Calculated properties

We ran r²SCAN+rVV10 on a Ga atom (bonded to 3 F) of gaseous gallium trifluoride (GaF3) (in the isolated-molecule limit) and found that its interatomic distance between bonded Ga and F atoms is 1.72 Å.